First-principles data

formula; space group; functional; result
orthorhombic scandium oxyfluoride (ScOF); Pmn21, orthorhombic; HSE06 hybrid DFT; calculated least direct gap 6.43 eV
orthorhombic Zn3ZrTi2N6; Pna21, orthorhombic; r²SCANh; "calculated least direct gap 3.89 eV; calculated band gap with spin-orbit coupling 3.44 eV; density 5.20 g/cm³; energy above competing phases 23 meV/atom"